DFT results

Crystal	Case	Functional	Distance from the As atom to its nearest neighbour, O (charge +5) [Å]	Distance from the As atom to its nearest neighbour, O (charge +1) [Å]	Distance from the As atom to its nearest neighbour, O (charge -1) [Å]	Distance from the As atom to its nearest neighbour, Si (charge -3) [Å]
zircon (O₄SiZr)	interstitial As atom	HSE	1.64	1.95	2.01	2.22